Cs₂F₆Pt [P3̄m1] was studied in SCAN, where its CBM effective mass equals 3.48 m0. Ge₂MnSSe₂ [Imm2] was studied in r²SCAN (remark: doubtful: the gap is so narrow that the bands may be inverted), where its CBM effective mass equals 0.26 m0. Within MS2, SbNO [I212121] is found to have a CBM effective mass of 0.47 m0. C₁₆H₁₀HgN₄O₂ [P1̄] was studied in vdW-DF-cx, where its CBM effective mass equals 1.07 m0. BeMg₃S₂Se₂ [R3m] was studied in GGA-PBEsol, where its CBM effective mass equals 0.22 m0. Ag2PbMo2O8 [R-3m] was studied in OFR2, where its CBM effective mass equals 1.31 m0. Within r²SCAN, Cd₂O₈SiSn₂ [C2/m] is found to have a CBM effective mass of 0.25 m0. BLiN₂Zn [I4̄m2] was studied in TASK, where its CBM effective mass equals 0.45 m0. Within r²SCAN, AlAuSe₄Si [I4̄] is found to have a CBM effective mass of 0.19 m0. Within GGA-PBEsol, As₂Pd₄Sb₂Zr₃ [I4̄2m] is found to have a CBM effective mass of 0.27 m0. Within r²SCAN, Mg₇Se₅Te₂ [R3m] is found to have a CBM effective mass of 0.22 m0. AuKSe [Cmcm] was studied in GGA-PBEsol, where its CBM effective mass equals 0.36 m0.